{"compound": "C12H17NO6", "space_group": "P21", "method": "r²SCAN+rVV10", "principal EFG component Vzz at the N site [×10²¹ V/m²]": 2.05, "quadrupole asymmetry parameter for nitrogen": 0.19, "abs(CQ) for N [MHz]": 1.02, "highest N NQR frequency [MHz]": 0.810}
{"compound": "CrPt2Cu", "space_group": "I4/mmm, no. 139", "method": "DFT-r2SCAN", "shear elastic modulus [GPa]": 92.8, "Young's modulus (Y) [GPa]": 242, "ν": 0.31, "density ρ [g/cm³]": 15.1, "modulus of hydrostatic compression [GPa]": 207, "Ranganathan–Ostoja-Starzewski anisotropy index": 0.58}
{"compound": "SrAg2SnSe2S2", "space_group": "C2", "method": "r²SCAN+rVV10", "conduction-band density-of-states effective mass [m_0]": 0.28, "effective conduction band density of states (300 K) [cm⁻³]": 3.8e+18, "spacing of the two lowest CBs [eV]": 1.34, "hole eff. mass [m_0]": 0.41, "valence band DOS mass [m_0]": 0.45, "Nv at 300 K [cm⁻³]": 7.5e+18}
{"compound": "SrMgIn6", "space_group": "Amm2", "method": "DFT-r2SCAN", "V/N [Å³/atom]": 27.7}
{"compound": "SrCuMg30O32", "space_group": "P4/mmm, no. 123", "method": "DFT-r2SCAN", "bulk modulus B0 [GPa]": 162}
{"compound": "Fe2IrAl3", "space_group": "P4/mmm", "method": "DFT-r2SCAN", "DOS at EF with SOC [per eV per atom]": 0.42, "E_coh with spin-orbit coupling [eV atom⁻¹]": 4.86}
{"compound": "RbSnAs", "space_group": "P3m1, no. 156", "method": "r²SCAN+rVV10", "electron mass m* in the basal (ab) plane [m_0]": 0.12, "electron effective mass along c [m_0]": 0.14}
{"compound": "LuSnSbO6", "space_group": "P312", "method": "DFT-r2SCAN", "mean atoms-in-molecules (AIM) basin volume for Lu [Å^3]": 12.4, "mean atoms-in-molecules (AIM) basin volume for Sn [Å^3]": 9.8, "mean atoms-in-molecules (AIM) basin volume for Sb [Å^3]": 8.9, "mean atoms-in-molecules (AIM) basin volume for O [Å^3]": 13.9}
{"compound": "Dy2GeAt2", "space_group": "R-3m, no. 166", "method": "r²SCAN+rVV10 shifted to the HSE06 gap", "ordinary-ray index of refraction at a wavelength of 589 nm": 2.57, "refractive index at 589 nm for light polarized along c": 3.42}
{"compound": "Cs2Cu3SnF12", "space_group": "R-3m, no. 166", "method": "r²SCAN+U", "net magnetization [μB per atom]": 0.00}
{"compound": "TmBi2O4Br", "space_group": "P4/mmm", "method": "DFT-r2SCAN", "electron effective mass m* [m_0]": 0.27}
{"compound": "K3GeSe3", "space_group": "C2/m, no. 12", "method": "r²SCAN+rVV10", "elastic stiffness constant C11 [GPa]": 44.0, "elastic stiffness constant C12 [GPa]": 10.3, "elastic stiffness constant C13 [GPa]": 15.2, "elastic stiffness constant C22 [GPa]": 33.6, "elastic stiffness constant C23 [GPa]": 14.2, "elastic stiffness constant C33 [GPa]": 39.5}
{"compound": "YNi2Al9", "space_group": "I41/amd, no. 141", "method": "DFT-r2SCAN", "V/N [Å³/atom]": 15.7}
{"compound": "Ti2RhIrAs2", "space_group": "Pm, no. 6", "method": "DFT-r2SCAN", "VB1–VB2 splitting [eV]": 0.00}
{"compound": "K2Na3OsO6", "space_group": "C2/m", "method": "r²SCAN shifted to the HSE06 gap", "refractive index in the long-wavelength limit": 2.16, "high-frequency dielectric constant": 4.65, "real refractive index (589 nm)": 1.98, "double refraction at long wavelengths": 0.195, "Δn(589 nm)": 0.604, "energy at which direct absorption first reaches 1 per micrometre [eV]": 1.51}
{"compound": "CoIrTe4", "space_group": "P2/m", "method": "r²SCAN+rVV10", "maximum ρλ over the transport axes [×10⁻¹⁶ Ω m²]": 29.3}
{"compound": "Pt4GaSn", "space_group": "P4/mmm, no. 123", "method": "DFT-r2SCAN", "electronic DOS at the Fermi energy [per eV per atom]": 0.32}
{"compound": "CrCoGe", "space_group": "Pnma, no. 62", "method": "DFT-r2SCAN", "c-axis hole effective mass [m_0]": 1.3, "hole effective mass along a [m_0]": 1.6, "mh* along b [m_0]": 2.0}
{"compound": "K3Tb3PaS8", "space_group": "R-3m, no. 166", "method": "r²SCAN+rVV10", "dNN(Pa–S) [Å]": 2.74, "dNN(Tb–S) [Å]": 2.76, "dNN(K–S) [Å]": 3.19}
{"compound": "Co8Au", "space_group": "I4/mmm", "method": "DFT-r2SCAN", "Im ε_inter at ħω = 3 eV": 13, "Im ε_inter at ħω = 5 eV": 4.4}
{"compound": "Ti2TeS6", "space_group": "C2/m, no. 12", "method": "r²SCAN+rVV10", "titanium 3d occupation number per atom": 2.6, "occupied Ti 3d band center relative to the valence band maximum [eV]": -3.26, "tellurium 5s occupation number per atom": 1.9, "occupied Te 5s band center relative to the valence band maximum [eV]": -11.79, "tellurium 5p occupation number per atom": 3.0, "sulfur 3p occupation number per atom": 4.5}
{"compound": "ScPd4Zn3", "space_group": "R-3m, no. 166", "method": "DFT-r2SCAN", "reflectance at 450 nm [%]": 48, "reflectance at 550 nm [%]": 49, "reflectance at 633 nm [%]": 56, "reflectance at 650 nm [%]": 57}
{"compound": "LaNi3CuAl", "space_group": "P2/m, no. 10", "method": "DFT-r2SCAN", "copper 3d occupation number per atom": 9.7, "copper 3d band centre (filled states only, Fermi level at zero) [eV]": -3.41, "aluminum 3p occupation number per atom": 2.5, "aluminum 3p band centre (filled states only, Fermi level at zero) [eV]": -3.43}
{"compound": "Hf3ZnC2", "space_group": "P63/mmc, no. 194", "method": "DFT-r2SCAN", "elastic stiffness constant C11 [GPa]": 351, "elastic stiffness constant C12 [GPa]": 88.2, "elastic stiffness constant C13 [GPa]": 68.0, "elastic stiffness constant C33 [GPa]": 256, "elastic stiffness constant C44 [GPa]": 78.4}
{"compound": "K2Hg3Ge2S8", "space_group": "C2, no. 5", "method": "r²SCAN+rVV10", "germanium 4p occupation number per atom": 2.2, "sulfur 3p occupation number per atom": 4.8, "occupied S 3p band center relative to the valence band maximum [eV]": -2.41}
{"compound": "La6MgGe2Se14", "space_group": "P3, no. 143", "method": "r²SCAN+rVV10", "elastic stiffness constant C11 [GPa]": 93.6, "elastic stiffness constant C12 [GPa]": 34.7, "elastic stiffness constant C13 [GPa]": 42.3, "elastic stiffness constant C33 [GPa]": 89.5, "elastic stiffness constant C44 [GPa]": 33.9, "elastic stiffness constant C14 [GPa]": -1.4}
{"compound": "LaTiAlGe2", "space_group": "I-4m2, no. 119", "method": "DFT-r2SCAN", "V/N [Å³/atom]": 20.3}
{"compound": "Ac2MgCrO6", "space_group": "P21/c", "method": "DFT-HSE06", "calculated electronic band gap [eV]": 2.49}
{"compound": "TiTaCrRh", "space_group": "P4mm", "method": "DFT-r2SCAN", "lightness (L*)": 81, "CIELAB a* (+ red, − green)": -2, "b* (CIELAB color)": 6, "C* value in CIELAB color space": 6}
{"compound": "Sr2AgGa", "space_group": "P4/mmm, no. 123", "method": "DFT-r2SCAN", "principal EFG component Vzz at the Ga site [×10²¹ V/m²]": -2.42, "quadrupole asymmetry parameter for gallium": 0.00, "abs(CQ) for Ga [MHz]": 10.0, "highest Ga NQR frequency [MHz]": 5.00}
{"compound": "PtZn2", "space_group": "Cmcm, no. 63", "method": "DFT-r2SCAN", "DOS at EF with SOC [per eV per atom]": 0.22, "E_coh with spin-orbit coupling [eV atom⁻¹]": 3.19}
{"compound": "WMn3Ni12", "space_group": "P4/mmm, no. 123", "method": "DFT-r2SCAN", "net magnetization [μB per atom]": 0.00}